DFT results

vdW-DF2 predicts that a sheet of InGaSe2 (space group Pmm2) (1 layer) has a formation energy from the elements of -0.5 eV/atom.
LDA gives Nb14PtSn (space group Cmmm, #65) (remark: doubtful: it includes the strain energy of another functional's geometry) a formation energy from the elements of -0.1 eV/atom.